Calculated properties

Q: What does DFT (r2SCAN) give for an added K atom in organosilicate glass (SiCOH), methyl-to-silicon ratio 2:3 (q = +1, ensemble mean over amorphous models, lowest-energy site in each) (remark: the glass is a bond-switching model)?
A: The electrons lost by K according to Bader charge analysis is 0.91 e and the net magnetic moment (spin) is 0 Bohr magnetons.

Q: What does DFT (r2SCAN) give for an interstitial K solute atom in hydrogenated amorphous silicon carbonitride SiCN:H (39% H) (q = +1, ensemble mean over amorphous models, lowest-energy site in each) (remark: the glass is a bond-switching model)?
A: The electrons lost by K according to Bader charge analysis is 0.87 e and the net magnetic moment (spin) is 0 Bohr magnetons.

Q: What does r2SCAN+rVV10 give for single K atom on freestanding monolayer 1H-MoTe2 with an O_Te substitutional defect in the upper face (adsorbed from below)?
A: The electrons lost by K according to Bader charge analysis is 0.88 e, the m_Hirshfeld(K) is 0.00 Bohr magnetons, the net magnetic moment (spin) is 1 Bohr magnetons and the shortest K–Te distance d_min is 3.39 Å.

Q: What does r2SCAN+rVV10 give for free-standing monolayer h-BN with a Stone-Wales defect and one adsorbed K atom (adsorbed from below) (remark: the atom heals the defect)?
A: The electrons lost by K according to Bader charge analysis is 0.17 e, the m_Hirshfeld(K) is 0.76 Bohr magnetons, the net magnetic moment (spin) is 1 Bohr magnetons, the shortest K–N distance d_min is 3.55 Å and the shortest K–B distance d_min is 3.57 Å.

Q: What does DFT (r2SCAN) give for an additional potassium atom in an a-C:H matrix with 36 atomic percent hydrogen (charge q = 0, average of all cells) (remark: the glass is a bond-switching model; charge or spin leaves the guest in some cells)?
A: The K Bader charge, transition-state configuration of migration is 0.81 e, the transition-state total magnetic moment for migration is 1 Bohr magnetons, the nearest-neighbor distance of K at the transition state of migration is 2.09 Å and the glass strain energy at the top of the migration barrier is 0.61 eV.

Q: What does DFT (r2SCAN) give for an extra K atom in amorphous WN (relaxed from the largest voids, mean over sites) (remark: a learned potential made the glass)?
A: The q_Bader(K) at the energy minimum is 0.72 e, the V_B(K), relaxed site is 14.3 Å³, the K magnetic moment at the energy minimum is 0.0 Bohr magnetons and the nearest-neighbor distance of K in the relaxed structure is 2.48 Å.

Task: estimate the r2SCAN+rVV10 result for one K atom on free-standing nanoporous graphene with a F-terminated one-ring pore (6 C atoms removed, 6 rim atoms each bonded to one F) (at the relaxed adatom position).
Answer: electrons lost by K according to Bader charge analysis 0.95 e, m_Hirshfeld(K) 0.00 Bohr magnetons, net magnetic moment (spin) 0 Bohr magnetons and shortest K–F distance d_min 2.47 Å

Task: estimate the r2SCAN+rVV10 result for single K atom on freestanding monolayer 1H-WS2 with an O_S substitutional defect in the upper face (adsorption from the upper side, relaxed).
Answer: electrons lost by K according to Bader charge analysis 0.92 e, shortest K–O distance d_min 2.49 Å and shortest K–W distance d_min 3.81 Å

Q: What does DFT (r2SCAN) give for an K atom added to borophosphosilicate glass (3 B : 2 P : 14 Si) (charge q = +1, average of all cells) (remark: the glass is a bond-switching model)?
A: The Bader charge of K in the initial-state minimum before the hop is 0.91 e, the total magnetization at the starting point of the migration path is 0 Bohr magnetons, the nearest-neighbor distance of K in the initial state of migration is 2.54 Å and the E_strain(IS) of the amorphous host, migration is 0.33 eV.

Q: What does DFT (r2SCAN) give for an extra K atom in amorphous Na2Si2O5 (charge +1, mean over cells) (remark: a learned potential made the glass)?
A: The Bader charge of K in the initial-state minimum before the hop is 0.87 e, the total magnetization at the starting point of the migration path is 0 Bohr magnetons, the nearest-neighbor distance of K in the initial state of migration is 2.67 Å and the E_strain(IS) of the amorphous host, migration is 1.17 eV.

Task: estimate the DFT (r2SCAN) result for an added K atom in a-In2O3 (charge q = +1, average of all cells) (remark: a learned potential made the glass).
Answer: K Bader charge, transition-state configuration of migration 0.75 e, transition-state total magnetic moment for migration 0 Bohr magnetons, nearest-neighbor distance of K at the transition state of migration 2.37 Å and glass strain energy at the top of the migration barrier 3.26 eV

Q: What does DFT (r2SCAN) give for Mg on Si's site next to interstitial K in alpha-quartz SiO2 in P3221 (charge -1, atom: K with 9 O at 2.40 to 3.01 Å, 1 Mg at 2.80 Å and 2 Si at 3.04 to 3.08 Å, part of the defect)?
A: The QTAIM atomic charge of K in the ground state is 0.82 e.

Q: What does DFT (r2SCAN) give for K-for-Ta substitution in amorphous Ta4N5 (mean of the per-site values) (remark: a learned potential made the glass)?
A: The electrons lost by K according to Bader charge analysis is 0.71 e, the volume assigned to potassium by Bader partitioning of the charge density is 14.2 Å³, the μ(K) is 0.0 Bohr magnetons and the nearest-neighbour distance from K is 2.42 Å.

Task: estimate the r2SCAN+rVV10 result for single K atom on freestanding 1T-HfS2 monolayer with one S vacancy in the top S layer (adsorbed from below).
Answer: electrons lost by K according to Bader charge analysis 0.90 e, m_Hirshfeld(K) 0.00 Bohr magnetons, net magnetic moment (spin) 1 Bohr magnetons and shortest K–S distance d_min 3.09 Å

Task: estimate the rev-vdW-DF2 result for single K atom on freestanding monolayer 1H-TaS2 with an O_S substitutional defect in the upper face (adsorption from the upper side, relaxed).
Answer: electrons lost by K according to Bader charge analysis 0.90 e, m_Hirshfeld(K) 0.00 Bohr magnetons, net magnetic moment (spin) 0 Bohr magnetons, shortest K–O distance d_min 2.54 Å, shortest K–S distance d_min 3.28 Å and shortest K–Ta distance d_min 3.86 Å

Q: What does DFT (r2SCAN) give for an added K atom in a-Si3N4 (charge q = +1, average of all cells) (remark: a learned potential made the glass; the guest binds to a flaw of the glass in some cells)?
A: The Bader charge of K in the initial-state minimum before the hop is 0.80 e, the total magnetization at the starting point of the migration path is 0 Bohr magnetons, the nearest-neighbor distance of K in the initial state of migration is 2.56 Å and the E_strain(IS) of the amorphous host, migration is 0.33 eV.